the reaction Rh(EtCp)(chd)* → Rh(cyclo[CH2CHCHCHCHCH])(EtCp)* + H* on Rh(111) precovered with 1.3 (EtCp) per nm² (1.57 nm² cell, chd: 1,3-cyclohexadiene) was studied in harmonic transition-state theory on RPBE//rev-vdW-DF2 (remark: may be too fast, as any rise to the separated fragments isn't counted; the reactant is unbound in this method, so this means little), where its log10 of the forward rate coefficient in s⁻¹ at 200 °C equals 6.8, its log10 of the forward rate coefficient in s⁻¹ at 300 °C equals 7.8 and its log10 of the forward rate coefficient in s⁻¹ at 400 °C equals 8.5.

the reaction Zn(C2H5)2* → Zn(C2H5)* + C2H5* on Ir(111) precovered with 4.8 C2H5 per nm² (1.03 nm² cell) was studied in harmonic transition-state theory on rev-vdW-DF2 (remark: this method missed its lab check on clean surfaces' barriers; it may split as it lands; may be too fast, as any rise to the separated fragments isn't counted), where its log10 of the forward rate coefficient in s⁻¹ at 200 °C equals 11.6, its log10 of the forward rate coefficient in s⁻¹ at 300 °C equals 11.7 and its log10 of the forward rate coefficient in s⁻¹ at 400 °C equals 11.8.

Within harmonic transition-state theory on optB88-vdW//rev-vdW-DF2, the surface reaction BH₂N(C(CH₃)(NCH₃))(CH₃)(ads) → Me-amd(ads) + BH₂(ads) on Ru(101̄5) (Me-amd: N,N'-dimethylacetamidinate) (remark: the same calculation in rev-vdW-DF2 missed its lab check on barriers; a lower, chelated state may have been missed) is found to have a log10 of the forward rate coefficient in s⁻¹ at 200 °C of 5.8, a log10 of the forward rate coefficient in s⁻¹ at 300 °C of 7.2 and a log10 of the forward rate coefficient in s⁻¹ at 400 °C of 8.2.

the reaction CH3OH* → CH3O* + H* on Mo(321) precovered with 3.6 N(CH3)2 per nm² (1.11 nm² cell) was studied in harmonic transition-state theory on RPBE//rev-vdW-DF2 (remark: the reactant is unbound in this method, so this means little), where its log10 of the forward rate coefficient in s⁻¹ at 200 °C equals 10.9, its log10 of the forward rate coefficient in s⁻¹ at 300 °C equals 11.2 and its log10 of the forward rate coefficient in s⁻¹ at 400 °C equals 11.5.